Mg4CdO5 (C2/m) was studied in HSE06, where its computed minimum vertical gap between the valence and conduction bands equals 4.88 eV.

RuZnLaSrO6 (P2_1, #4) was studied in HSE06, where its computed VBM–CBM gap equals 2.62 eV.

Ti5NbFe4 intermetallic (P4/mmm, #123) was studied in r2SCAN, where its V/N equals 13.7 Å^3/atom.

MgZnSn intermetallic (F-43m, #216) was studied in HSE06, where its computed VBM–CBM gap equals 0.00 eV.

Within r2SCAN+U, barium copper vanadium fluoride (Ba2Cu2VF12) (P-1, #2) (remark: the magnetic order is undecided) is found to have a net spin moment of 0.00 μ_B/atom.

Within r2SCAN, Bi(SO4)F (C2/m) is found to have a net spin moment of 0.00 μ_B/atom.

Within r2SCAN+U, Mg3FeO4 (C2/m) is found to have a maximum local magnetic moment of 3.41 Bohr magnetons, a saturation magnetic polarisation J_s of 0.00 T and an energy change from FM to the most stable non-FM ordering of -4 meV per magnetic atom.

Within r2SCAN, AlGaAsP (Cc, #9) is found to have a computed VBM–CBM gap of 1.81 eV.